Mn-substituted SiGe (F-43m, Ge-site dopant fraction 6.25%, dopant concentration 1.5×10²¹ cm⁻³), ordered-alloy model without spin-orbit coupling, periodic arrangement of neutral dopant atoms, undoped bulk r2SCAN cell dimensions by HSE06 on r2SCAN geometries (remark: not checked against measurements; its carriers are neither clearly free nor bound; the valence band edge is ill-defined) => doping-induced shift of the lowest level of the split valence band edge (majority spin) -0.624 eV, spectral weight (SW) of the lowest-energy majority-spin level arising from VBM splitting 38 %, dopant-induced shift ΔE of the second-lowest sublevel of the majority-spin valence-band edge 0.932 eV, spectral weight of the second-lowest-energy component of the split valence band maximum in the majority-spin channel 57 %
2H-MoS<sub>2</sub>:Fe (P63/mmc, [Fe] = 7.7×10²⁰ cm⁻³, 4.17% of Mo sites), bulk, supercell with neutral dopants, fixed undoped r2SCAN+rVV10 lattice, Wyckoff site symmetry mm2, spin-orbit coupling omitted by TASK on r2SCAN+rVV10 geometries (remark: not checked against measurements; another form is close in energy, and other methods may prefer it) => doping-induced shift of the lowest level of the split valence band edge (majority spin) -0.429 eV, spectral weight (SW) of the lowest-energy majority-spin level arising from VBM splitting 22 %, dopant-induced shift ΔE of the second-lowest sublevel of the majority-spin valence-band edge 0.045 eV, spectral weight of the second-lowest-energy component of the split valence band maximum in the majority-spin channel 65 %, ΔE of the third-lowest VBM-derived level on doping, majority spin 0.392 eV, spectral weight of the third-lowest level into which the valence band edge splits, majority spin 9 %
AlN:Tl (P63mc, [Tl] = 1.3×10²¹ cm⁻³, 2.78% of Al sites), neutral dopants on a regular lattice, r2SCAN cell of the dopant-free crystal, SOC off by HSE06 on r2SCAN geometries (remark: not checked against measurements) => change in energy with doping of the lowest level arising from valence band edge splitting -0.500 eV, spectral weight in the lowest-energy level arising from valence band edge splitting 14 %, energy of the second-lowest VBM-derived level in the doped crystal relative to the undoped VBM 0.045 eV, VBM spectral weight (second split component from the bottom) 82 %
SiC (polytype 3C, space group F-43m, dopant Zn, Si-site dopant occupancy 3.12%, concentration 1.5×10²¹ cm⁻³), neutral dopants on a regular lattice, r2SCAN cell of the dopant-free crystal, SOC off by HSE06 on r2SCAN geometries (remark: not checked against measurements; its carriers are neither clearly free nor bound; the valence band edge is ill-defined) => dopant-induced shift ΔE of the lowest-lying sublevel of the minority-spin valence-band edge -0.241 eV, spectral weight of the lowest-energy component of the split valence band maximum in the minority-spin channel 65 %, ΔE on doping, 2nd-lowest split VBM level (minority spin) 0.945 eV, share of the valence-band-edge spectral weight in its second-lowest split component (minority spin) 32 %